Computed values

We ran LAK on trigonal ordered In<sub>0.5</sub>Al<sub>0.5</sub>N [P3m1] (under uniaxial strain of +0.5% in the [0001] direction) and found that its atomic volume is 13 Å³/atom.
When tetragonal AsBaFMg [P4/nmm] is calculated with DFT-PBEsol, the wavenumber of the lowest-lying optical phonon at the Brillouin zone centre (negative if imaginary) is 67.43 cm-1, the average ε<sub>∞</sub> is 6.298 and the isotropically averaged refractive index n(λ → ∞) is 2.510.
When tetragonal Pd<sub>4</sub>Ru<sub>2</sub>Sc<sub>3</sub>Zr<sub>3</sub> [I4/mmm] (-0.8% biaxial strain parallel to (110)) is calculated with DFT (r2SCAN), the out-of-plane strain ε<sub>⊥</sub> for the (110) orientation is 0.662 %.
We ran HISS on monoclinic Ca<sub>2</sub>O<sub>8</sub>Pb<sub>3</sub> [C2/m] and found that its calculated E<sub>g</sub> is 3.1 eV.
We ran PET-OMat-S (machine-learned potential) on Hf3Rh [Fm-3m] and found that its heat of formation is -0.2 eV atom⁻¹.
We ran DFT-PBEsol on Mg2Zn2S3Se [P3m1] and found that its atomic volume is 22 Å³/atom.
We ran WC on tetragonal Ge<sub>2</sub>LaRu<sub>2</sub> [I4/mmm] and found that its heat of formation is -0.7 eV atom⁻¹.
We ran hybrid DFT (HSE06) on orthorhombic Al<sub>3</sub>As<sub>4</sub>Ga<sub>2</sub>P [Imm2] (remark: doubtful) and found that its electron band mass is 0.34 m_0.
When tetragonal AuMgRuZr [P4mm] is calculated with DFT-PBEsol, the bulk modulus is 126 GPa.
When rhombohedral H<sub>6</sub>MnNa<sub>3</sub> [R-3] (-3.6% biaxial strain parallel to (11-20)) is calculated with hybrid DFT (HSE06), the atomic volume is 10 Å³/atom.
When triclinic H<sub>3</sub>S<sub>2</sub> [P1] (under 1.5 GPa) is calculated with rVV10, the wavenumber of the lowest-lying optical phonon at the Brillouin zone centre (negative if imaginary) is 65.18 cm-1.
When trigonal Ge<sub>5</sub>S<sub>4</sub>Se<sub>2</sub>Sn [P-3m1] is calculated with PET-OMAD-S (machine-learned potential), the elastic constant C<sub>44</sub> is 54.92 GPa, the VRH Poisson's ratio is 0.294, the polycrystalline P-wave velocity is 4.544 km/s, the polycrystalline shear wave velocity is 2.456 km/s and the θ<sub>D</sub>^el is 297.9 K.
When cubic AlCa<sub>3</sub> [Pm-3m] is calculated with DFT (LDA) (remark: doubtful), the density of states within about 0.2 eV of the Fermi energy is 1.455 states/eV per atom.
We ran DFT-PBEsol on rhombohedral CuAlTe<sub>2</sub> (copper aluminum ditelluride) [R3m] (under uniaxial strain of +1.5% in the [1-100] direction) and found that its calculated E<sub>g</sub> is 0.0 eV. Measurements on unstrained CuAlTe2 (chalcopyrite, I-42d) find a band gap of 2.06 eV (300 K).
We ran BEEF-vdW on RhCu2 [P-3m1] and found that its density of states within about 0.2 eV of the Fermi energy is 0.895 states/eV per atom, its average electron speed at the Fermi level is 3.524 10⁵ m/s, its free-carrier plasma energy averaged over all directions is 6.475 eV, its bare in-plane plasma frequency ω<sub>p</sub>,ab is 6.742 eV, its Drude ħω_p (c-axis component) is 5.905 eV and its ρ × λ (directional average) is 7.194 10⁻¹⁶ Ω m².
When monoclinic Rb<sub>2</sub>SbTe<sub>4</sub>Y [P2/m] (constrained to the K<sub>2</sub>YSbTe<sub>4</sub> lattice) is calculated with hybrid DFT (HSE06), the calculated direct gap E<sub>g</sub>,dir is 1.826 eV.